DFT results

At the GGA-PBEsol level, Ge3N4 (trigermanium tetranitride) (No. 159) (under uniaxial strain of -0.75% in the [1-100] direction) shows an energy relative to the unstrained cell of 0.551 meV/atom and a uniaxial stress, positive in tension of -1.796 GPa. According to GGA-PBEsol, InScN2 (P-4m2) (-0.5% biaxial strain in the (001) plane) has an energy relative to the unstrained cell of 0.332 meV/atom and a mean in-plane stress, positive in tension of -0.656 GPa. According to PBE+D3(BJ), Sb2SeTe2 (No. 160) ((0001) plane strained biaxially by +0.8%) has an energy relative to the unstrained cell of 0.864 meV/atom and a mean in-plane stress, positive in tension of 0.586 GPa. At the GFN1-xTB (tight binding) level, ordered Al0.5In0.5P0.5As0.5 (No. 160) (+1.6% (11-20) biaxial strain, out-of-plane dimension fixed) shows an energy relative to the unstrained cell of 5.047 meV/atom and a mean in-plane stress, positive in tension of 2.100 GPa. At the MACE-MPA-0 (machine-learned potential) level, marcasite-type iron diselenide (No. 58) (under uniaxial strain of +1.5% in the [001] direction) shows an energy relative to the unstrained cell of 1.442 meV/atom and a uniaxial stress, positive in tension of 1.944 GPa. At the Tersoff (force field) level, GeSi2 (Cm) (-1% uniaxial strain along [010]) shows an energy relative to the unstrained cell of 0.941 meV/atom and a uniaxial stress, positive in tension of -1.429 GPa. According to DFT-LDA, W4SeTe7 (Pm) (-3% biaxial strain in the (001) plane) has an energy relative to the unstrained cell of 25.55 meV/atom and a mean in-plane stress, positive in tension of -6.195 GPa. At the GFN1-xTB (tight binding) level, ordered Ga0.8Al0.2P (No. 8) (+2% (001) biaxial strain, out-of-plane dimension fixed) shows an energy relative to the unstrained cell of 8.627 meV/atom and a mean in-plane stress, positive in tension of 2.960 GPa. At the GGA-PBEsol level, Ta2Si (ditantalum silicide) (No. 140) ((100) plane strained biaxially by -1%) (remark: doubtful: it includes the strain energy of another functional's geometry) shows an energy relative to the unstrained cell of 8.999 meV/atom. According to DFT-LDA, BaSrTiSnO6 (F-43m) (-4.5% biaxial strain in the (001) plane) has an energy relative to the unstrained cell of 69.99 meV/atom and a mean in-plane stress, positive in tension of -21.84 GPa. According to GFN1-xTB (tight binding), 2H-tungsten(IV) selenide (No. 194) (+2.4% (0001) biaxial strain, out-of-plane dimension fixed) has an energy relative to the unstrained cell of 13.37 meV/atom and a mean in-plane stress, positive in tension of 4.503 GPa. According to GGA-PBE, O2Rb2Sn (No. 19) ((001) plane strained biaxially by -1.5%) has an energy relative to the unstrained cell of 1.658 meV/atom and a mean in-plane stress, positive in tension of -0.702 GPa.